Computed values

- amorphous In-Ga-Zn-O (In:Ga:Zn = 1:2:1), Ga atom (bonded to 4 O; 2.46 Å from the defect) at interstitial H (charge -1; as a hydroxyl; nearest metals Ga at 2.5 Å, In at 2.7 Å, In at 3.0 Å, Ga at 3.1 Å and Zn at 3.1 Å): r²SCAN (remark: such values missed their lab check; a learned potential made the glass; it may ionize in a larger cell; metals trap two of the electrons, and in HSE06 such forms are almost never as stable as charge +1) C_Q(⁷¹Ga) 13.5 MHz, quadrupole asymmetry parameter η 0.52
- amorphous In-Ga oxide (In:Ga = 2:1), Ga atom (bonded to 4 O at 1.83 to 1.95 Å), defect-free, quenched sample 7: LAK on r²SCAN geometries (remark: such values missed their lab check; a learned potential made the glass) C_Q(⁷¹Ga) 27.4 MHz
- amorphous In-Ga oxide (In:Ga = 1:5), Ga atom (bonded to 5 O at 1.87 to 1.99 Å), defect-free, quenched sample 6: r²SCAN with semicore states (remark: such values missed their lab check; a learned potential made the glass) C_Q(⁷¹Ga) -12.5 MHz
- amorphous In-Ga-Zn-O (In:Ga:Zn = 1:1:2), Ga atom (bonded to 4 O; 3.87 Å from the defect) at interstitial H (charge -1; as a hydroxyl; nearest metals Ga at 2.3 Å, Zn at 2.4 Å, In at 3.0 Å, Ga at 3.1 Å and In at 3.1 Å): HSE06 on r²SCAN geometries (remark: such values missed their lab check; a learned potential made the glass; it may ionize in a larger cell; metals trap two of the electrons, and in HSE06 such forms are almost never as stable as charge +1) C_Q(⁷¹Ga) 9.3 MHz
- amorphous In-Ga-Zn-O (In:Ga:Zn = 10:1:1), Ga atom (with a share of the trapped electrons; neighbours O at 1.86, 1.88 and 1.96 Å; nearest metal In at 2.78 Å; 1.81 Å from the defect) at an O vacancy (charge 0; the missing O was bonded to 2 In and 1 Ga; nearest metals In at 1.7 Å, Ga at 1.8 Å, In at 2.6 Å, Zn at 3.7 Å and Ga at 3.8 Å): r²SCAN (remark: such values missed their lab check; a learned potential made the glass) C_Q(⁷¹Ga) 16.5 MHz, quadrupole asymmetry parameter η 0.44
- amorphous Ga-Zn mixed oxide with a molar Ga-to-Zn ratio of 5:1, Ga atom (bonded to 5 O; 3.58 Å from the defect) at interstitial H (charge +1; as a hydroxyl; nearest metals Ga at 2.5 Å, Ga at 2.6 Å, Ga at 2.6 Å, Ga at 2.7 Å and Ga at 3.3 Å): HSE06 on r²SCAN geometries (remark: such values missed their lab check; a learned potential made the glass; includes a lasting rearrangement of the glass) C_Q(⁷¹Ga) 15.3 MHz
- amorphous Ga-Zn mixed oxide with a molar Ga-to-Zn ratio of 1:5, Ga atom (bonded to 4 O; 3.10 Å from the defect) at interstitial H (charge +1; as a hydroxyl; nearest metals Zn at 2.4 Å, Zn at 2.6 Å, Zn at 3.1 Å, Ga at 3.1 Å and Zn at 3.1 Å): LAK on r²SCAN geometries (remark: such values missed their lab check; a learned potential made the glass) C_Q(⁷¹Ga) 16.7 MHz
- amorphous Ga2O3, Ga atom (neighbours O at 1.85, 1.85, 1.87 and 1.88 Å; nearest metal Ga at 2.85 Å; 2.23 Å from the defect) at an O vacancy (charge +2; the missing O was bonded to 3 Ga; nearest metals Ga at 2.2 Å, Ga at 2.5 Å, Ga at 2.5 Å, Ga at 3.0 Å and Ga at 3.6 Å): r²SCAN (remark: such values missed their lab check; a learned potential made the glass) C_Q(⁷¹Ga) 17.7 MHz, quadrupole asymmetry parameter η 0.77
- amorphous In-Ga-Zn oxide (In:Ga:Zn = 2:3:1), Ga atom (bonded to 4 O; 3.29 Å from the defect) at an O vacancy (charge +2; the missing O was bonded to 2 In and 2 Ga; nearest metals Ga at 2.2 Å, In at 2.4 Å, In at 2.5 Å, Ga at 3.0 Å and Ga at 3.3 Å): LAK on r²SCAN geometries (remark: such values missed their lab check; a learned potential made the glass) C_Q(⁷¹Ga) 21.6 MHz
- amorphous Ga-Zn mixed oxide with a molar Ga-to-Zn ratio of 2:1, Ga atom (with a share of the trapped electrons; neighbours O at 1.87, 1.91 and 2.01 Å; nearest metal Ga at 2.43 Å; 1.79 Å from the defect) at an O vacancy (charge 0; the missing O was bonded to 2 Ga and 2 Zn; nearest metals Ga at 1.6 Å, Ga at 1.8 Å, Zn at 2.5 Å, Zn at 2.6 Å and Zn at 2.8 Å): r²SCAN (remark: such values missed their lab check; a learned potential made the glass) C_Q(⁷¹Ga) -28.6 MHz, quadrupole asymmetry parameter η 0.62
- amorphous In-Ga mixed oxide with a molar In-to-Ga ratio of 1:2, Ga atom (bonded to 5 O; 3.50 Å from the defect) at an O vacancy (charge +2; the missing O was bonded to 1 In and 2 Ga; nearest metals Ga at 2.1 Å, Ga at 2.2 Å, In at 2.9 Å, In at 3.3 Å and Ga at 3.4 Å): r²SCAN (remark: such values missed their lab check; a learned potential made the glass) C_Q(⁷¹Ga) 3.0 MHz, quadrupole asymmetry parameter η 0.73
- amorphous In-Ga-Zn-O (In:Ga:Zn = 1:4:1), Ga atom (with a share of the trapped electrons; neighbours O at 1.87, 1.89 and 2.09 Å; nearest metal Zn at 2.47 Å; 1.49 Å from the defect) at an O vacancy (charge 0; the missing O was bonded to 1 In, 2 Ga and 1 Zn; nearest metals Ga at 1.5 Å, Zn at 1.7 Å, Ga at 2.3 Å, In at 2.3 Å and Ga at 3.5 Å): HSE06 on r²SCAN geometries (remark: such values missed their lab check; a learned potential made the glass; the sign means little, as η is near 1) C_Q(⁷¹Ga) 27.6 MHz, quadrupole asymmetry parameter η 0.98
- amorphous In-Ga-Zn-O (In:Ga:Zn = 2:1:3), Ga atom (bonded to 4 O; 2.98 Å from the defect) at interstitial H (charge +1; as a hydroxyl; nearest metals Zn at 2.4 Å, In at 2.5 Å, Zn at 2.7 Å, In at 2.7 Å and Ga at 3.0 Å): LAK on r²SCAN geometries (remark: such values missed their lab check; a learned potential made the glass; includes a lasting rearrangement of the glass) C_Q(⁷¹Ga) -9.7 MHz
- amorphous In-Ga-Zn oxide (In:Ga:Zn = 1:1:4), Ga atom (bonded to 4 O at 1.81 to 1.87 Å), defect-free, quenched sample 5: LAK on r²SCAN geometries (remark: such values missed their lab check; a learned potential made the glass) C_Q(⁷¹Ga) 17.1 MHz
- amorphous Ga-Zn oxide (Ga:Zn = 1:1), Ga atom (bonded to 4 O; 3.56 Å from the defect) at an O vacancy holding one H (charge -1; as H on metal; the missing O was bonded to 2 Ga and 1 Zn; nearest metals Ga at 1.7 Å, Ga at 2.0 Å, Zn at 2.2 Å, Ga at 3.6 Å and Ga at 3.6 Å): HSE06 on r²SCAN geometries (remark: such values missed their lab check; a learned potential made the glass; metals trap two of the electrons) C_Q(⁷¹Ga) -12.4 MHz
- amorphous InGaZnO4, Ga atom (bonded to 5 O; 3.29 Å from the defect) at an O vacancy (charge +2; the missing O was bonded to 2 In and 2 Ga; nearest metals In at 2.2 Å, Ga at 2.3 Å, Ga at 2.4 Å, In at 2.7 Å and Ga at 3.3 Å): HSE06 on r²SCAN geometries (remark: such values missed their lab check; a learned potential made the glass) C_Q(⁷¹Ga) 15.7 MHz
- amorphous In-Ga-Zn-O (In:Ga:Zn = 2:1:1), Ga atom (with a share of the trapped electrons; neighbours O at 1.85, 1.85 and 1.99 Å; nearest metal Ga at 2.41 Å; 1.76 Å from the defect) at an O vacancy with one H 2.2 Å away (charge -1; as H on metal; the missing O was bonded to 1 In and 2 Ga; the metals nearest to the vacant site are Ga at 1.0 Å, Ga at 1.8 Å, In at 2.7 Å, In at 3.0 Å and Zn at 3.4 Å): r²SCAN (remark: such values missed their lab check; a learned potential made the glass; metals trap two of the electrons, and in HSE06 such forms are almost never as stable as charge +1) C_Q(⁷¹Ga) 25.4 MHz, quadrupole asymmetry parameter η 0.30
- amorphous In-Ga mixed oxide with a molar In-to-Ga ratio of 1:1, Ga atom (bonded to 4 O; 3.72 Å from the defect) at an O vacancy holding two H (charge 0; as two H on metals; the missing O was bonded to 2 In and 1 Ga; nearest metals Ga at 1.7 Å, In at 2.2 Å, In at 2.2 Å, In at 3.6 Å and Ga at 3.7 Å): r²SCAN (remark: such values missed their lab check; a learned potential made the glass; the sign means little, as η is near 1) C_Q(⁷¹Ga) 19.2 MHz, quadrupole asymmetry parameter η 0.99
- amorphous In-Ga-Zn-O (In:Ga:Zn = 1:3:2), Ga atom (bonded to 5 O at 1.88 to 2.01 Å), defect-free, quenched sample 8: r²SCAN with semicore states (remark: such values missed their lab check; a learned potential made the glass) C_Q(⁷¹Ga) 26.6 MHz
- amorphous In-Ga-Zn-O (In:Ga:Zn = 2:1:2), Ga atom (bonded to 4 O at 1.82 to 1.86 Å) (the lower in coupling of 2 such), defect-free, quenched sample 5: r²SCAN with semicore states (remark: such values missed their lab check; a learned potential made the glass) C_Q(⁷¹Ga) -6.3 MHz
- amorphous Ga-Zn oxide (Ga:Zn = 1:2), Ga atom (bonded to 5 O; 3.55 Å from the defect) at an O vacancy (charge 0; the missing O was bonded to 4 Zn; nearest metals Zn at 1.5 Å, Zn at 1.6 Å, Zn at 1.9 Å, Zn at 2.2 Å and Zn at 3.1 Å): r²SCAN (remark: such values missed their lab check; a learned potential made the glass) C_Q(⁷¹Ga) 22.0 MHz, quadrupole asymmetry parameter η 0.60
- amorphous In-Ga-Zn-O (In:Ga:Zn = 4:1:1), Ga atom (bonded to 5 O; 3.59 Å from the defect) at an O vacancy with one H 3.6 Å away (charge -1; as H on metal; the missing O was bonded to 2 In, 1 Ga and 1 Zn; the metals nearest to the vacant site are Zn at 1.8 Å, In at 1.8 Å, Zn at 2.5 Å, In at 2.7 Å and In at 3.5 Å): LAK on r²SCAN geometries (remark: such values missed their lab check; a learned potential made the glass; it may ionize in a larger cell; metals trap two of the electrons, and in HSE06 such forms are almost never as stable as charge +1) C_Q(⁷¹Ga) 15.7 MHz
- amorphous In-Ga mixed oxide with a molar In-to-Ga ratio of 3:1, Ga atom (bonded to 4 O; 3.98 Å from the defect) at an O vacancy holding one H (charge +1; as H on metal; the missing O was bonded to 4 In; nearest metals In at 2.0 Å, In at 2.2 Å, In at 2.4 Å, In at 2.6 Å and In at 3.3 Å): LAK on r²SCAN geometries (remark: such values missed their lab check; a learned potential made the glass; the sign means little, as η is near 1) C_Q(⁷¹Ga) -11.8 MHz
- amorphous In-Ga-Zn oxide (In:Ga:Zn = 3:2:1), Ga atom (bonded to 4 O; 3.13 Å from the defect) at an O vacancy with one H 2.9 Å away (charge -1; as H on metal; the missing O was bonded to 1 In, 1 Ga and 2 Zn; the metals nearest to the vacant site are Ga at 1.7 Å, In at 1.9 Å, Zn at 2.2 Å, Zn at 2.3 Å and In at 3.6 Å): HSE06 on r²SCAN geometries (remark: such values missed their lab check; a learned potential made the glass; it may ionize in a larger cell; metals trap two of the electrons, and in HSE06 such forms are almost never as stable as charge +1; the sign means little, as η is near 1) C_Q(⁷¹Ga) 16.3 MHz
- amorphous In-Ga-Zn-O (In:Ga:Zn = 5:1:3), Ga atom (bonded to 4 O at 1.82 to 1.88 Å), defect-free, quenched sample 5: LAK on r²SCAN geometries (remark: such values missed their lab check; a learned potential made the glass) C_Q(⁷¹Ga) -9.1 MHz